Computed values

With DFT-HSE06, we obtain for an O vacancy with added H and F near the interface of orthorhombic Hf0.5Zr0.5O2(100) on amorphous SiO2 (0.7 Å into the orthorhombic Hf0.5Zr0.5O2 from interface 1) (remark: one site in one model; not checked against measurements) a binding energy (positive if bound) relative to a free H atom and a free F atom (charge +1 before and after) of 7.18 eV and a binding energy (positive if bound) relative to a free H atom and a free F atom (Fermi level at the CBM of orthorhombic Hf0.5Zr0.5O2) of 9.63 eV.